Within hybrid DFT (HSE06), tetragonal SnBe$_{2}$GeP$_{4}$ (space group I-4) is found to have a theoretical least direct gap of 1.85 eV and a theoretical band gap with spin-orbit coupling of 1.59 eV. Within r2SCAN+rVV10, monoclinic Tm$_{5}$Te$_{8}$(20-1) (space group C2/m) is found to have a work function of 4.56 eV. Within DFT (r2SCAN), tetragonal Ag$_{2}$BaF$_{4}$ (space group I4$_{1}$/a) is found to have a shear modulus of 9 GPa and a Young's modulus of 26 GPa. tetragonal In$_{2}$TeSe$_{2}$(100) (space group I4$_{1}$md) was studied in DFT (r2SCAN), where its surface energy equals 0.38 J/m².